rhombohedral Pd6In [R-3]
functional: HSE06
volume: 15.7 Å³ per atom

monoclinic ZrTi3Co2Ge2 [Pm]
functional: MS-B86bl
formation energy: -0.56 eV per atom

monoclinic Pt2NiAgCu8 [P2/m]
functional: r2SCAN
density of states within about 0.4 eV of the Fermi level: 0.512 states/eV per atom

orthorhombic Ba2AgAuIn [Pmmn]
functional: PBEsol
formation energy: -0.48 eV per atom

2H-TaS2 [P63/mmc], +1.2% uniaxial strain along [1-100]
functional: r2SCAN+rVV10
density of states within about 0.2 eV of the Fermi level: 0.768 states/eV per atom
energy relative to the unstrained cell: 1.703 meV/atom
uniaxial stress, positive in tension: 2.218 GPa

trigonal Mo3Co2NiSi3 [P3m1]
functional: PET-OMat-S (machine-learned potential)
remark: without LO-TO splitting
highest zone-center phonon frequency: 354 cm⁻¹

trigonal Ga2AlN2P [P3m1], at 5 GPa
functional: PBEsol
density of states within about 0.2 eV of the Fermi level: 0.105 states/eV per atom

monoclinic MnFe3B4 [C2/m]
functional: MACE-MPA-0 (machine-learned potential)
formation energy: -0.43 eV per atom

tetragonal CsNa2NbO4 [I-42m]
functional: HSE06
formation energy: -2.28 eV per atom

orthorhombic Hf6AlGaN2 [Amm2]
functional: SevenNet-0 (machine-learned potential)
volume: 16.7 Å³ per atom

chalcopyrite AgInSe2 [I-42d], +1.6% uniaxial strain along [001]
functional: evGW0@r2SCAN
calculated band gap: 0.72 eV
measured: unstrained AgInSe2 (chalcopyrite, I-42d): band gap 1.24 eV

cubic Sc2Ni2Se7 [Fd-3m]
functional: PET-OMAD-S (machine-learned potential)
volume: 19.8 Å³ per atom

Co3Ni [I4/mmm], at 2 GPa
functional: r2SCAN
density of states within about 0.2 eV of the Fermi level: 0.741 states/eV per atom
mean Fermi velocity: 3.887 10⁵ m/s
spin polarisation near the Fermi level: -65.60 %
largest spin moment on one atom: 1.930 μB

NiCo4Ge2 [R-3m]
functional: r2SCAN
density of states within about 0.2 eV of the Fermi level: 0.515 states/eV per atom
spin polarisation near the Fermi level: 1.41 %
largest spin moment on one atom: 1.283 μB

tetragonal YIn2AlN4 [I4/mmm], on the lattice of ScIn2AlN4
functional: r2SCAN
calculated band gap: 1.32 eV

rhombohedral CaLa2PbO6 [R-3]
functional: HSE06
calculated smallest direct gap: 4.662 eV
median energy of the optical transitions: 9.599 eV

orthorhombic WPt2Co [Cmcm], at 2 GPa
functional: PBEsol
volume: 13.8 Å³ per atom

trigonal MgMnTeO6 [P312], at 8 GPa
functional: r2SCAN
remark: not the ground state
net magnetic moment: 0.33 μB per atom

orthorhombic ordered In0.25Al0.75Sb [Fmmm]
functional: PBEsol
density: 5.837 g/cm³
mean distance to the nearest neighbour: 2.852 Å
lattice constant a: 8.014 Å
lattice constant b: 8.374 Å
lattice constant c: 11.58 Å
mean distance from the Sb site to its 6 nearest neighbours: 2.897 Å

MnNi2Al5 [I4/mmm]
functional: MACE-MPA-0 (machine-learned potential)
elastic constant C44: 76.78 GPa
Poisson's ratio (Hill average): 0.278
longitudinal speed of sound in a polycrystal: 6.338 km/s
transverse speed of sound in a polycrystal: 3.515 km/s
elastic Debye temperature: 491.9 K

orthorhombic CsCaClBr2 [Cmcm]
functional: PBEsol
volume: 33.4 Å³ per atom

cubic TiAu3 [Pm-3m]
functional: r2SCAN+rVV10
formation energy: -0.15 eV per atom

Na4SrTe2F2 [P4/mmm]
functional: r2SCAN+D4
hole mass (harmonic mean over directions): 1.017 m_e

IrFeBi2O8 [Cmmm]
functional: r2SCAN
density of states within about 0.4 eV of the Fermi level: 0.325 states/eV per atom
spin polarisation near the Fermi level: -49.83 %
largest spin moment on one atom: 3.969 μB